DFT results

1. hydroxylated m-ZrO$_2$(001) at a bridging OH coverage of 7.5 nm⁻², surface O atom (bonded to 2 Zr, and to Mo of the adsorbate; 0.9 Å below the adsorbate-free surface's top heavy atom) beside the adsorbed product of the step O-H* + MoO2Cl2 → O-MoO2Cl* + HCl, coverage 0.93 × 10¹⁴ cm⁻²: PBEsol ΔSCF on r2SCAN+rVV10 geometries (remark: its lab check passed, but had no case like this; the product may have lower forms) E$_B$(O 1s) (adsorbate-free surface E$_{vac}$ = 0, calibrated to one experimental line) 534.67 eV, XPS chemical shift of O 1s from the substrate component -0.47 eV
2. H2O adsorbed on Si(111), with one Cl on each top Si atom, coverage 0.87 per nm², intact: r2SCAN+rVV10 shortest non-bonded adsorbate H to surface Cl distance 2.71 angstrom, maximum change in O–H bond length upon adsorption 0.002 angstrom